DFT results

When the neutral Zn_i defect in Sr3Zn8Ga3 (P-1) (28-atom cell, from the pure elements) is calculated with vdW-DF-cx (remark: doubtful: it includes the strain energy of another functional's geometry), the formation energy E_f is 0.1 eV.
When the neutral V_Ga defect (13-fold site) in LaRh2NiGa4 (R-3m) (32-atom cell, from the pure elements) is calculated with PET-OMat-S (machine-learned potential), the formation energy E_f is 1.8 eV.